titanium disilicide (Fddd, #70), hafnium atoms randomly occupying titanium lattice sites, defect-to-lattice-site ratio 6.2:100, corresponding to 19% of the titanium positions by DFT-PBEsol -> typical Hf–Hf NN distance 4.24 Å, typical d_NN(Hf→Ti) 3.18 Å, typical d_NN(Hf→Si) 2.60 Å, typical Ti–Ti NN distance 3.20 Å, typical d_NN(Ti→Si) 2.54 Å, typical Si–Si NN distance 2.52 Å